DFT results

r2SCAN (our DFT code, unrelaxed) gives the P-doped a-Ti<sub>0.50</sub>Si<sub>0.50</sub>/Si contact (wide-cell sample 1, dopant on Si site 8 in plane 5, with 4 Si neighbors) an E<sub>seg</sub> relative to the bulk of -0.19 eV and a change in electron Schottky barrier height of -0.370 eV.
HSE06 predicts that an elementary oxygen diffusion step along O–Si(IV)–O around site 60 (130° and 141° Si–O–Si bridges) in amorphous SiO<sub>2</sub> sample B has a migration barrier E<sub>m</sub> of 2.46 eV.
r2SCAN (VASP, unrelaxed, k points: 4) gives substitutional Al on Si site 1 (2 Ge and 2 Si neighbors) in layer 4 of the a-Ti<sub>0.50</sub>(Si,Ge)0.50/Si<sub>0.5</sub>Ge<sub>0.5</sub> interface (sample 14) an E<sub>seg</sub> relative to the bulk of -0.2 eV and a change in electron Schottky barrier height of 0.655 eV.
r2SCAN (VASP, relaxed, arrangements: 3, mesh: 1, repeats: 2x1x1) predicts that the Si⁴⁺–O–Si⁴⁺ diffusion path of phosphorus (charge state +1) across site 5 (Si–O–Si = 125°) in a-SiO<sub>2</sub> structure A has a form. energy (ref. atom in c-Si and same-charge host) of -0.21 eV.
BEEF-vdW (VASP, free layers: 2, k points: 12, layers: 4, spin orbit: False) predicts that O on Re(0001) has an O adsorption energy at 1/4 ML coverage of -3.46 eV and a perpendicular O vibrational frequency at 1/4 ML of 526 cm⁻¹.
r2SCAN (our DFT code, on a learned potential's structure, coarse mesh) predicts that a Σ19(331) boundary in copper with sulfur replacing the host atom at the spacious site in a cell enlarged 2-fold has a ΔE<sub>seg</sub> per defect of -0.81 eV and an interfacial energy of the grain boundary of 0.48 J/m2.
r2SCAN (our DFT code, on a learned potential's structure, mesh ang: 24) predicts that the W Σ3(112) grain boundary with Si substituted at the tight site has a ΔE<sub>seg</sub> per defect of -0.29 eV and an interfacial energy of the grain boundary of 0.49 J/m2.
r2SCAN (CP2K, on a learned potential's structure, mesh ang: 28, transmission mesh ang: 130) gives a Σ5(210) copper grain boundary with oxygen segregated to interstitial site 1 in a 2-fold supercell a RA of 0.615 fΩ m².